Q: What does r2SCAN give for interstitial H in RbFe2P2 (space group I4/mmm) (remark: may include the filling of a band)?
A: The interstitial hydrogen binding energy is -0.45 eV.